Computed values

Crystal; System; Functional; Remark; Bader charge of Sr (average) [e]; Bader charge of Hf (average) [e]; Bader charge of Zr (average) [e]; Bader charge of O (average) [e]
t-Hf₀.₅Zr₀.₅O₂:Sr (P42/nmc) with 3.12% Sr on the cation sublattice and 1.56% charge-compensating V_O on the O sublattice; on a (001) polar-phase template at +1% epitaxial strain, in its own energetically favored orientation, one Zr₁₆Hf₁₅SrO₆₃ quasirandom configuration; r²SCAN+rVV10; the tetragonal cell is distorted, and is tetragonal only on average; 1.60; 2.72; 2.69; -1.36